Calculated properties

Ba4Se3S (R-3m, rhombohedral) | r²SCAN+rVV10 | hole mass (in the ab plane) 0.98 m_e | hole mass (along c) 0.99 m_e
In2S3 (C2/m, monoclinic) | r²SCAN+rVV10 | hole mass (at 12° from [10−1]) 0.85 m_e | hole mass (at 25° from the normal to the ab plane) 3.4 m_e | hole mass (along b) 3.5 m_e
SrNiIO6 (C2, monoclinic) | r2SCAN meta-GGA | hole mass (at 2° from a) 2.4 m_e | hole mass (along b) 8.4 m_e
Ge(BF4)2 (C2, monoclinic) | r²SCAN+rVV10 | hole mass (at 9° from [10−1]) 3.3 m_e | hole mass (at 16° from [101]) 8.8 m_e | hole mass (along b) 9.0 m_e
Cs2TeS4 (C2/m) | r²SCAN+rVV10 | hole mass (along c) 0.51 m_e | hole mass (along b) 1.2 m_e | hole mass (normal to the bc plane) 18 m_e
CaPbBr4 (C2/m) | r²SCAN+rVV10 | hole mass (at 10° from the normal to the ab plane) 0.61 m_e | hole mass (along b) 1.1 m_e | hole mass (at 10° from a) 1.7 m_e
La2Te4SO14 (P-1, triclinic) | r2SCAN meta-GGA | hole mass (at 4° from a) 1.5 m_e | hole mass (at 13° from the normal to the ac plane) 19 m_e | hole mass (at 14° from the normal to the ab plane) 31 m_e
MgZn2O3 (P-3m1, trigonal) | r2SCAN meta-GGA | hole mass (in the ab plane) 1.6 m_e | hole mass (along c) 3.9 m_e
Ba4Sm4Zn3PtO15 (P63mc) | r2SCAN meta-GGA | hole mass (in the ab plane) 15 m_e | hole mass (along c) 8.7 m_e
CoMn3O8 (R-3m, rhombohedral) | r²SCAN+U | hole mass (in the ab plane) 5.2 m_e | hole mass (along c) 10 m_e
Cs2LiCuF6 (P-3m1, trigonal) | r2SCAN meta-GGA | hole mass (in the ab plane) 38 m_e | hole mass (along c) 32 m_e
MgMn8Si10O30 (P1, triclinic) | r²SCAN+U | hole mass (at 6° from a) 5.7 m_e | hole mass (at 11° from b) 12 m_e